First-principles data

Crystal & Symmetry & Case & Method & Result \\
\hline
TiIr3Ga2 & P4/mmm & pressure: 5 GPa & r2SCAN & lattice parameter along the a axis 2.907 Å; cell length c 9.882 Å; D_calc 15.19 g/cc; ⟨dNN⟩ 2.615 Å; average of the 12 shortest interatomic distances from the Ti site 2.772 Å \\
Sr2Cr2O5 & Pmmm & no spin & r2SCAN & lattice parameter along the a axis 3.796 Å; unit-cell edge length b 3.803 Å; cell length c 7.597 Å; D_calc 5.440 g/cc; ⟨dNN⟩ 2.032 Å \\